Simulation summary

HSE06+D3 run on orthorhombic TaW2TcS8 (Cmcm) finished: atomic volume = 16.9 Å3/atom